With HSE06, we obtain for Cd on Si's site in zinc-blende SiGe in F-43m (an ordered alloy, charge -1, spin 1/2, about Cs symmetry, nucleus: Si with 4 Ge at 2.39 to 2.41 Å, 6.2 Å from the atom with the most spin, mean of 2 alike) (remark: sensitive to the k-mesh; the isotropic part lacks core polarization) an A_iso(²⁹Si) of -10.1 MHz and an anisotropic ²⁹Si hyperfine constant b (A∥ = a + 2b) of -3.67 MHz.

With DD-PBE0 on HSE06 geometries, we obtain for Si on C's site next to vanadium (V, which isn't a vacancy) on Si's site in 4H-SiC in P63mc (4H polytype, charge 0, spin 1/2, on the quasi-cubic site of C and the quasi-cubic site of Si, about C1 symmetry, nucleus: Si with 3 C at 1.88 to 1.89 Å and 1 Si at 2.19 Å, 3.77 Å from the atom with the most spin) (remark: the isotropic part lacks core polarization) an A_iso(²⁹Si) of -17.5 MHz and an anisotropic ²⁹Si hyperfine constant b (A∥ = a + 2b) of -1.58 MHz.

With HSE06, we obtain for C on Si's site next to Ge on Si's site in β-Si3N4 in P63/m (charge +1, spin 1/2, about C1 symmetry, nucleus: Si with 4 N at 1.72 to 1.73 Å, 1.72 Å from the atom with the most spin) (remark: the isotropic part lacks core polarization) an A_iso(²⁹Si) of 30.4 MHz and an anisotropic ²⁹Si hyperfine constant b (A∥ = a + 2b) of 0.70 MHz.